{"compound": "Tl2CaSiSe4", "space_group": "I-42m", "method": "PET-OMat-S (machine-learned potential)", "elastic constant C11 [GPa]": 35.78, "elastic constant C12 [GPa]": 10.78, "elastic constant C13 [GPa]": 14.85, "elastic constant C33 [GPa]": 58.90, "elastic constant C44 [GPa]": -0.31}